Crystal; Symmetry; Case; Functional; Formation enthalpy [eV per atom]
ordered Zr₀.₇₅Ti₀.₂₅N; Cmmm; -; r2SCAN; -1.9
Sc4C2S; Cmcm; -; r2SCAN+rVV10; -1.1
CaGa2O4; Pna21; -; r2SCAN; -2.5
Ca3RhSn3; C2/m; -; r2SCAN; -0.7
YPdIn₅; P4/mmm; -; r2SCAN; -0.5
Mg4Te3S; Pmn21; -; r2SCAN+rVV10; -1.2
Cs₃Bi₂I₆Cl₃; P3̄m1; -; r2SCAN+rVV10; -1.3
Fe₆Ga₂Al; P3̄m1; -; r2SCAN; -0.1
MnFe₃Si₄; R3; -; PBEsol; -0.6
MnInAlSe4; I-4; -; HSEsol; -0.9
Sb₂O₂Te; I4/mmm; -; r2SCAN+rVV10; -0.8
Sn2Te5; C2/m; -; r2SCAN; -0.1
Ba₄FePaO₈; Cmmm; -; r2SCAN; -3.0
La₂SbTe₃; P4̄m2; -; r2SCAN+rVV10; -1.6
SrCu₃Al₅; Pnma; -; r2SCAN; -0.3
ZnNiAl4O8; F-43m; -; r2SCAN; -2.8
LiNiVO₄; P4₁22; -; r2SCAN+U; -2.1
Cu₂GaSe₂S; Cc; -; r2SCAN; -0.5
V₁₂NiGa₃; Pmmm; -; r2SCAN; -0.2
Dy2Mn12P7; P-6; -; r2SCAN+rVV10; -0.8
Sc₂V₂C₃; C2/m; -; r2SCAN+rVV10; -0.7
Mn₃Al₄; I4/mmm; nonmagnetic calculation; r2SCAN; 0.0
Ag₇Cd₄InGe₄S₁₆; P1; -; r2SCAN; -0.4
Ag4Bi2O5; Pnna; -; r2SCAN; -0.7
SrBi₃; Pm3̄m; -; PBEsol; -0.5
Ba₈La₁₅GaO₃₂; R3̄m; nonmagnetic calculation; HSE06; -3.2
NaAlTe2; I4/mcm; -; r2SCAN; -0.8
RbAs; P2₁2₁2₁; -; r2SCAN+rVV10; -0.6
ScAl₁₆Sb₁₅O₄₈; R3; -; optB86b-vdW; -2.4
LaGe₃; Cmcm; -; r2SCAN+rVV10; -0.5
HfCu2Zn; Fm-3m; -; r2SCAN; -0.2
HoNi₂Si₃; I4/mmm; -; r2SCAN; -0.7